Formula, Case, Method, Remark, Result
bare Mo(110), "one impact of a neutral 35 eV Ar atom, incident along the normal, on a line that passes 0.87 Å from Mo at the top and 0.84 Å from Mo 2.1 Å below the top, slab at 0 K, depths below the host's highest atom, negative above it", r2SCAN molecular dynamics, "one trajectory, not a mean", nearest-neighbor distance of the projectile at t = 1 fs 4.21 angstrom; nearest-neighbor distance of the projectile at t = 6 fs 3.58 angstrom; nearest-neighbor distance of the projectile at t = 11 fs 2.95 angstrom; nearest-neighbor distance of the projectile at t = 16 fs 2.34 angstrom; nearest-neighbor distance of the projectile at t = 21.3 fs 1.77 angstrom; nearest-neighbor distance of the projectile at t = 26.4 fs 1.52 angstrom
bare Si(100) slab with p(2×2) dimer buckling, "surface Si atom (bonded to 3 Si, and to C of the adsorbate; 0.3 Å below the adsorbate-free surface's top heavy atom; one of 2 alike) beside intact adsorbed aniline, coverage = 0.85/nm2", r2SCAN ΔSCF on r2SCAN+rVV10 geometries, -, BE(Si 2p3/2) relative to E_vac of the surface prior to adsorption (single-line experimental calibration) 104.42 eV; Si 2p3/2 core-level shift with respect to the substrate line 0.18 eV; Si 2p3/2 BE shift from the substrate line (initial-state part only) 0.09 eV; final-state term of ΔEB(Si 2p3/2) relative to the substrate peak 0.09 eV